- bare ruthenium(101̄0), reaction [C6H5N]H* + Hf(NMe2)4 → [C6H5N]Hf(NMe2)3* + HNMe2 (Hf(NMe2)4 = tetrakis(dimethylamido)hafnium) at a full inhibitor layer of aniline (bound by aniline → C6H6N* + ½ H2; 3.3 per nm²), A = 0.92 nm², P = 10 Pa: transition-state theory on rev-vdW-DF2//r²SCAN+rVV10 (remark: not checked against measurements; its electronic state is in doubt; r2SCAN+rVV10's magnetism here may be an artefact; with estimated vibrations) log10 k_r (reverse reaction, k_r in s⁻¹) at 250 °C 7.7, log10 of the reactive uptake coefficient at 250 °C -17.1
- bare Cu(111), reaction Ru(EtCp)2 → C14H17Ru* + H* (by C-H scission; Ru(EtCp)2 = bis(ethylcyclopentadienyl)ruthenium) at a full inhibitor layer of butylsilane (bound by SiH3(nBu) → SiC4H11* + ½ H2; 6.1 per nm²), less one molecule per cell,, 1.48 nm² cell, gas at 10 Pa: transition-state theory on rev-vdW-DF2//r²SCAN+rVV10 (remark: not checked against measurements; an unconfirmed saddle; with estimated vibrations) Arrhenius activation energy for reaction from the adsorbed state (250 °C) 2.82 eV, common logarithm of the forward reaction rate coefficient (per second, from the adsorbed state) at 250 °C -13.3, log10 of the reactive uptake coefficient at 250 °C -25.4
- a-HfO₂ with 6.7 F/nm², reaction Ru(dmbd)(CO)3 → Ru(dmbd)(CO)2* + CO (Ru(dmbd)(CO)3 = tricarbonyl(2,3-dimethylbutadiene)ruthenium), supercell area of 1.19 nm²: optB88-vdW//r²SCAN+rVV10 (remark: not checked against measurements; one patch of a glass that a learned potential made; the slab has a lower form) reaction energy from the separated reactants to the adsorbed products -0.22 eV, overall energy change of reaction from isolated reactants to isolated products 0.33 eV, byproduct desorption energy, E_des 0.54 eV
- bare W(110), reaction AlMe2(OiPr) → AlMe(OiPr)* + Me* (AlMe2(OiPr) = isopropoxodimethylaluminium) at a full inhibitor layer of butanethiol (bound by BuSH → C4H9S* + ½ H2; 6.1 per nm²), less one molecule per cell,, 1.48 nm² cell, gas at 10 Pa: transition-state theory on r²SCAN+rVV10 (remark: not checked against measurements; from a constrained structure, not a true saddle; the inhibitors move aside, over an unknown barrier; the reference layer relaxed to a lower form; the top may be a constrained point on the way into the layer; with estimated vibrations) Arrhenius activation energy for reaction from the adsorbed state (250 °C) 0.73 eV, log10(A / s⁻¹) for the reaction from the adsorbed state at 250 °C 12.1, common logarithm of the forward reaction rate coefficient (per second, from the adsorbed state) at 250 °C 5.0, log10 k_r (reverse reaction, k_r in s⁻¹) at 250 °C 2.1, log10 of the forward rate per site in s⁻¹ at 250 °C, ignoring the reverse reaction -3.8
- 4H-SiC(0001) with each outermost Si atom capped by a single OH, reaction O-H* + HfCp(NMe2)3 → O-Hf(C5H5)(NMe2)2* + HNMe2 (HfCp(NMe2)3 = (cyclopentadienyl)tris(dimethylamido)hafnium), A = 0.98 nm², P = 10 Pa: transition-state theory on r²SCAN+rVV10 (remark: this method missed its lab check on sticking probabilities; a higher saddle may lie on the way; on the hexagonally stacked one of this polytype's two terraces) Arrhenius activation energy for reaction from the adsorbed state (250 °C) 0.13 eV, log10(A / s⁻¹) for the reaction from the adsorbed state at 250 °C 11.5, common logarithm of the forward reaction rate coefficient (per second, from the adsorbed state) at 250 °C 10.2, log10 of the reactive uptake coefficient at 250 °C -2.6
- amorphous SiO₂ with 4.1 OH/nm², reaction O-H* + Ru(tmm)(CO)3 → O-Ru(CO)3(tmm·H)* (Ru(tmm)(CO)3 = tricarbonyl(trimethylenemethane)ruthenium) at a full inhibitor layer of (dimethylamino)dimethyl(3,3,3-trifluoropropyl)silane (bound by SiMe2(C2H4CF3)(NMe2) + H* → SiC5H10F3* + C2H7N; 2.1 per nm²), A = 1.45 nm², P = 10 Pa: transition-state theory on r²SCAN+rVV10 (remark: not checked against measurements; from a constrained structure, not a true saddle; one patch of a glass that a learned potential made; the product can fall back, so it assumes a further step that takes 1 s; the slab has a lower form; with estimated vibrations) log10(net TOF / s⁻¹) at 150 °C, without competing reactions -16.0, log10(net TOF / s⁻¹) at 250 °C, without competing reactions -15.7, log10(net TOF / s⁻¹) at 350 °C, without competing reactions -15.5
- Mo(110), with half a layer of O in threefold hollows (2×1), HfCl4 adsorbed on a full inhibitor layer of aniline (bound by aniline → C6H6N* + ½ H2; 3.9 per nm²), less one molecule per cell,, 1.82 nm² cell: rev-vdW-DF2//r²SCAN+rVV10 (remark: not checked against measurements; it binds more strongly between the inhibitors) molecular adsorption energy (negative if bound) -0.53 eV
- Si(100)-(2×1), with one OH and one H on each dimer, and every OH on the same side of the row, bis(cyclopentadienyl)ruthenium adsorbed, 1.18 nm² cell: transition-state theory on HSE06-D3(BJ)//r²SCAN+rVV10 (remark: not checked against measurements) k_B T² d ln k_des/dT for molecular desorption at 250 °C 0.75 eV, common logarithm of k_des in s⁻¹ for the molecularly adsorbed species leaving intact at 150 °C 7.6, common logarithm of k_des in s⁻¹ for the molecularly adsorbed species leaving intact at 250 °C 9.3, common logarithm of k_des in s⁻¹ for the molecularly adsorbed species leaving intact at 350 °C 10.5, common logarithm of k_des in s⁻¹ for the molecularly adsorbed species leaving intact at 450 °C 11.3
- bare iridium(111), inhibitor layer of butanethiol (bound by BuSH → C4H9S* + ½ H2), A = 1.59 nm², θ = 0.6 molecules nm⁻²: r²SCAN+rVV10 work function 4.74 eV
- bare TiN(100), reaction Ru(tmm)(CO)3 → Ru(tmm)(CO)2* + CO* (Ru(tmm)(CO)3 = tricarbonyl(trimethylenemethane)ruthenium) at a full inhibitor layer of iodoethane (bound by EtI → C2H5* + I*; 1.7 per nm²), 1.78 nm² cell, gas at 10 Pa: transition-state theory on rev-vdW-DF2//r²SCAN+rVV10 (remark: not checked against measurements; an unconfirmed saddle; its electronic state is in doubt; the product can fall back, so it assumes a further step that takes 1 s; with estimated vibrations) log10(net TOF / s⁻¹) at 150 °C, without competing reactions -2.8, log10(net TOF / s⁻¹) at 250 °C, without competing reactions -3.0, log10(net TOF / s⁻¹) at 350 °C, without competing reactions -4.5
- hydroxylated w-ZnO(0001) with 5.6 bridging OH nm⁻², reaction O-H* + Ru(EtCp)2 → O-Ru(EtCp)* + EtCpH (Ru(EtCp)2 = bis(ethylcyclopentadienyl)ruthenium) at a full inhibitor layer of (dimethylamino)trimethylsilane (bound by SiMe3(NMe2) + H* → SiC3H9* + C2H7N; 2.8 per nm²), A = 1.44 nm², P = 10 Pa: transition-state theory on r²SCAN+rVV10 (remark: not checked against measurements; from a constrained structure, not a true saddle; the polar slab has an unscreened field; with estimated vibrations) Arrhenius activation energy for reaction from the adsorbed state (250 °C) 4.73 eV, log10(A / s⁻¹) for the reaction from the adsorbed state at 250 °C 12.9, common logarithm of the forward reaction rate coefficient (per second, from the adsorbed state) at 250 °C -32.6, log10 of the reactive uptake coefficient at 250 °C -47.0
- wurtzite CoO(0001) with 5.7 bridging OH per nm² (a model of cobalt's native oxide), MoO2Cl2 adsorbed on a full inhibitor layer of 3-hexyne (bound by hexyne + H* → C6H11*; 2.8 per nm²), 1.40 nm² cell: rev-vdW-DF2//r²SCAN+rVV10 (remark: not checked against measurements; this method nearly closes the oxide's gap) molecular adsorption energy (negative if bound) -0.48 eV
- amorphous Al₂O₃ with 7.2 OH/nm², WOCl4 adsorbed on a full inhibitor layer of aniline (bound by aniline + OH* → C6H6N* + H2O; 4.5 per nm²), less one molecule per cell,, supercell area of 1.11 nm²: transition-state theory on rev-vdW-DF2//r²SCAN+rVV10 (remark: not checked against measurements; one patch of a glass that a learned potential made; the slab has a lower form; with estimated vibrations) common logarithm of k_des in s⁻¹ for the molecularly adsorbed species leaving intact at 250 °C 12.4
- model native oxide of Mo: a-MoO₃, 4.1 OH nm⁻², MoO2Cl2 adsorbed on a full inhibitor layer of acetic acid (bound by AcOH + OH* → C2H3O2* + H2O; 4.1 per nm²), less one molecule per cell,, supercell area of 1.46 nm²: rev-vdW-DF2//r²SCAN+rVV10 (remark: not checked against measurements; a structure isn't fully relaxed; one patch of a glass that a learned potential made; the reference layer relaxed to a lower form) molecular adsorption energy (negative if bound) -0.50 eV
- hydroxylated hexagonal La2O3(0001), with 10.0 OH per nm², reaction MoO2Cl2 → MoO2Cl* + Cl*, 1.20 nm² cell, gas at 10 Pa: transition-state theory on optB88-vdW//r²SCAN+rVV10 (remark: r2SCAN+rVV10 missed its lab check on sticking probabilities; a higher saddle may lie on the way; an unconfirmed saddle; other bonds change too; the product is barely a minimum; the slab has a lower form; the surface has many forms, and lower ones may exist; with estimated vibrations) log10 k_r (reverse reaction, k_r in s⁻¹) at 250 °C 12.3
- a-Si₂N₂O with mixed termination (1.7 NH₂ + 3.4 OH + 3.4 NH per nm²), tricarbonyl(2,3-dimethylbutadiene)ruthenium adsorbed, A = 1.18 nm², P = 10 Pa: transition-state theory on HSE06-D3(BJ)//r²SCAN+rVV10 (remark: not checked against measurements; one patch of a glass that a learned potential made; the slab has a lower form) log10 of the equilibrium site occupancy (fraction of sites) by the intact molecule at 250 °C, neglecting reactions -7.1
- amorphous Si₃N₄ with surface densities of 4.3 NH₂ and 4.3 NH per nm², reaction N-H* + Si(NCO)4 → N-Si(NCO)3* + HNCO, A = 1.16 nm², P = 10 Pa: transition-state theory on ωB97M-V//r²SCAN+rVV10 (remark: not checked against measurements; its edge-sharing tetrahedra may be unusually reactive; one patch of a glass that a learned potential made; the slab has a lower form) Arrhenius-form activation energy for release of the gaseous product from the surface at 250 °C 0.47 eV, log10 of the rate coefficient for desorption of the gaseous product in s⁻¹ at 250 °C 11.8
- bare cubic TaN(100), distorted, reaction MoOCl4 → MoCl4* + O*, 1.54 nm² cell: RPBE//r²SCAN+rVV10 (remark: not checked against measurements; a structure isn't fully relaxed; its electronic state is in doubt; the ideal slab's distortion is peculiar to this cell) reaction energy from the separated reactants to the adsorbed products, with the surface annealed -4.61 eV
- amorphous InGaZnO4 with 6.9 OH per nm², MoOCl4 adsorbed, 1.16 nm² cell: transition-state theory on rev-vdW-DF2//r²SCAN+rVV10 (remark: not checked against measurements; includes a rearrangement of the surface; one patch of a glass that a learned potential made; the adsorbed molecule has a nearly broken bond; the slab has a lower form) k_B T² d ln k_des/dT for molecular desorption at 250 °C 2.10 eV, common logarithm of k_des in s⁻¹ for the molecularly adsorbed species leaving intact at 150 °C -7.4, common logarithm of k_des in s⁻¹ for the molecularly adsorbed species leaving intact at 250 °C -2.6, common logarithm of k_des in s⁻¹ for the molecularly adsorbed species leaving intact at 350 °C 0.7, common logarithm of k_des in s⁻¹ for the molecularly adsorbed species leaving intact at 450 °C 3.0